{"compound": "monoclinic RbMgZnCl₅ (rubidium magnesium zinc chloride)", "space_group": "C2/c", "method": "r2SCAN+rVV10 shifted to the HSE06 gap", "real part of the refractive index at 589 nm with the electric field 11° off the a axis": 1.69, "real part of the refractive index for E ∥ b at 589 nm": 1.70, "RI at 589 nm (33° from the c axis)": 1.71}
{"compound": "monoclinic Pb₂SiS₄", "space_group": "P2₁/c", "method": "r2SCAN shifted to the HSE06 gap", "real part of the refractive index at 589 nm with the electric field 9° off the a axis": 2.77, "real part of the refractive index for E ∥ b at 589 nm": 2.81, "refractive index at 589 nm nearly normal to the ab plane": 2.90}
{"compound": "triclinic V₄O₅F₇", "space_group": "P1", "method": "r2SCAN+U shifted to the HSE06 gap", "RI at 589 nm (31° from the c axis)": 1.90, "real part of the refractive index at 589 nm with the electric field 17° off the a axis": 1.93, "real part of the refractive index at 589 nm with the electric field 29° off the b axis": 1.99}
{"compound": "orthorhombic BaMnF₄ (barium manganese fluoride)", "space_group": "Cmc2₁", "measured": "refractive index = 1.48 (at 589 nm, least principal value)", "method": "r2SCAN+U shifted to the HSE06 gap", "refractive index n_a at 589 nm": 1.54, "real part of the refractive index for E ∥ b at 589 nm": 1.52, "index of refraction for c-polarized light (589 nm)": 1.53}
{"compound": "K2Cu(SeO4)2", "space_group": "P-1", "method": "r2SCAN shifted to the HSE06 gap", "RI at 589 nm (27° from the c axis)": 1.54, "real part of the refractive index at 589 nm with the electric field 25° off the b axis": 1.62, "real part of the refractive index at 589 nm with the electric field 36° off the a axis": 1.63}
{"compound": "tetragonal CaMg₆ZnO₈ (calcium magnesium zinc oxide)", "space_group": "P4/mmm", "method": "r2SCAN shifted to the HSE06 gap", "real part of the refractive index at 589 nm with the electric field perpendicular to c": 1.80, "index of refraction for c-polarized light (589 nm)": 1.78}
{"compound": "rhombohedral La₂MgSnO₆ (lanthanum magnesium tin oxide)", "space_group": "R3̄", "method": "r2SCAN shifted to the HSE06 gap", "real part of the refractive index at 589 nm with the electric field perpendicular to c": 2.06, "index of refraction for c-polarized light (589 nm)": 1.99}
{"compound": "K2PbSnCl6", "space_group": "R3", "method": "r2SCAN+rVV10 shifted to the HSE06 gap", "real part of the refractive index at 589 nm with the electric field perpendicular to c": 1.98, "index of refraction for c-polarized light (589 nm)": 1.93}
{"compound": "hexagonal La-Mg-Bi compound LaMg₃Bi₃", "space_group": "P6₃/m", "method": "r2SCAN+rVV10 shifted to the HSE06 gap", "real part of the refractive index at 589 nm with the electric field perpendicular to c": 4.52, "index of refraction for c-polarized light (589 nm)": 4.32}
{"compound": "orthorhombic Cs₂(NO₂)(NO₃)", "space_group": "Ima2", "method": "r2SCAN shifted to the HSE06 gap", "refractive index n_a at 589 nm": 1.60, "real part of the refractive index for E ∥ b at 589 nm": 1.68, "index of refraction for c-polarized light (589 nm)": 1.54}
{"compound": "monoclinic BaAuScS₃ (barium gold scandium sulfide)", "space_group": "P2₁/m", "method": "r2SCAN shifted to the HSE06 gap", "RI at 589 nm (4° from the c axis)": 2.87, "real part of the refractive index for E ∥ b at 589 nm": 2.90, "refractive index nearly perpendicular to (100) at a wavelength of 589 nm": 2.98}
{"compound": "orthorhombic MgSeO₄", "space_group": "Cmcm", "method": "r2SCAN shifted to the HSE06 gap", "refractive index n_a at 589 nm": 1.72, "real part of the refractive index for E ∥ b at 589 nm": 1.71, "index of refraction for c-polarized light (589 nm)": 1.75}
{"compound": "rhombohedral YAg₃S₃ (yttrium silver sulfide)", "space_group": "R3̄", "method": "r2SCAN shifted to the HSE06 gap", "real part of the refractive index at 589 nm with the electric field perpendicular to c": 2.96, "index of refraction for c-polarized light (589 nm)": 3.00}
{"compound": "monoclinic TlUO₃Cl", "space_group": "P2₁/m", "method": "r2SCAN+rVV10 shifted to the HSE06 gap", "RI at 589 nm (34° from the c axis)": 2.04, "real part of the refractive index at 589 nm with the electric field 20° off the a axis": 2.11, "real part of the refractive index for E ∥ b at 589 nm": 2.15}
{"compound": "monoclinic AgCrTiS₄ (silver chromium titanium sulfide)", "space_group": "P2/m", "method": "r2SCAN shifted to the HSE06 gap", "real part of the refractive index at 589 nm with the electric field 36° off the a axis": 3.24, "real part of the refractive index for E ∥ b at 589 nm": 3.08, "RI at 589 nm (34° from the c axis)": 3.70}
{"compound": "orthorhombic CsFe(HPO₄)F₂", "space_group": "C222₁", "method": "r2SCAN+U shifted to the HSE06 gap", "refractive index n_a at 589 nm": 1.64, "real part of the refractive index for E ∥ b at 589 nm": 1.62, "index of refraction for c-polarized light (589 nm)": 1.65}
{"compound": "rhombohedral AgBiS₂ (silver bismuth sulfide)", "space_group": "R3̄m", "method": "r2SCAN shifted to the HSE06 gap + SOC", "real part of the refractive index at 589 nm with the electric field perpendicular to c": 3.76, "index of refraction for c-polarized light (589 nm)": 3.50}
{"compound": "monoclinic Hg₃PuSe₂Cl₆", "space_group": "C2/m", "method": "r2SCAN+rVV10 shifted to the HSE06 gap", "refractive index at 589 nm nearly normal to the ab plane": 2.16, "real part of the refractive index at 589 nm with the electric field 8° off the b axis": 2.39, "real part of the refractive index at 589 nm with the electric field 4° off the a axis": 2.52}
{"compound": "orthorhombic SnBr₂ (tin bromide)", "space_group": "Pnma", "method": "r2SCAN+rVV10 shifted to the HSE06 gap", "refractive index n_a at 589 nm": 2.46, "real part of the refractive index for E ∥ b at 589 nm": 2.58, "index of refraction for c-polarized light (589 nm)": 2.57}
{"compound": "triclinic C₁₃H₁₂BF₂N₃", "space_group": "P1̄", "method": "r2SCAN+rVV10 shifted to the HSE06 gap", "RI at 589 nm (55° from the c axis)": 1.54, "RI at 589 nm (51° from the c axis)": 1.94, "real part of the refractive index at 589 nm with the electric field 25° off the b axis": 2.68}
{"compound": "monoclinic C₆H₉KO₈", "space_group": "P2₁", "method": "r2SCAN+rVV10 shifted to the HSE06 gap", "real part of the refractive index at 589 nm with the electric field 41° off the a axis": 1.53, "RI at 589 nm (42° from the c axis)": 1.63, "real part of the refractive index for E ∥ b at 589 nm": 1.64}
{"compound": "tetragonal Tl₂AgCuCl₄ (thallium silver copper chloride)", "space_group": "I4̄2m", "method": "r2SCAN shifted to the HSE06 gap + SOC", "real part of the refractive index at 589 nm with the electric field perpendicular to c": 2.19, "index of refraction for c-polarized light (589 nm)": 2.37}
{"compound": "monoclinic RbHg₃Cl₇ (rubidium mercury chloride)", "space_group": "C2/m", "method": "r2SCAN+rVV10 shifted to the HSE06 gap", "real part of the refractive index at 589 nm with the electric field 42° off the a axis": 1.82, "real part of the refractive index for E ∥ b at 589 nm": 1.95, "RI at 589 nm (36° from the c axis)": 2.14}
{"compound": "triclinic BiAuBr₆ (bismuth gold bromide)", "space_group": "P1̄", "method": "r2SCAN+rVV10 shifted to the HSE06 gap", "refractive index at 589 nm nearly normal to the ab plane": 2.26, "real part of the refractive index at 589 nm with the electric field 5° off the a axis": 2.87, "real part of the refractive index at 589 nm with the electric field 25° off the b axis": 3.10}